[DFT-r2SCAN] Al2AuPdTa2 in C2/m: mean distance from the Au site to its 6 nearest neighbours = 2.574 Å